{"formula": "Nb2Pd3Se8", "sg": "Pbam", "case": "at 300 K", "xc": "r²SCAN", "median speed (heat carriers along the worst direction) [km/s]": 1.2, "median lifetime (heat carriers along the worst direction) [ps]": 75}